* a free-standing (001) film of 12 cation layers cut from polar orthorhombic (Pca21) HfO2, polar axis c, with 1 × (OH⁻ added on the positive face and H⁺ added on the negative face) per 26 Å² cell: r2SCAN+rVV10 (remark: not checked against measurements) separation of cation layers 7 and 8 (layer 1 at the face with positive polarization charge) 2.513 Å, separation of cation layers 8 and 9 (layer 1 at the face with positive polarization charge) 2.514 Å, separation of cation layers 9 and 10 (layer 1 at the face with positive polarization charge) 2.512 Å, separation of cation layers 10 and 11 (layer 1 at the face with positive polarization charge) 2.529 Å, separation of cation layers 11 and 12 (layer 1 at the face with positive polarization charge) 2.487 Å
* a free-standing (011) film of 8 cation layers cut from polar orthorhombic (Pca21) Hf0.5Zr0.5O2, polar axis c, Hf and Zr in alternate planes, with 3 × (O replaced by 2 F) on each face per 37 Å² cell: r2SCAN+rVV10 (remark: not checked against measurements) separation of cation layers 7 and 8 (layer 1 at the face with positive polarization charge) 1.864 Å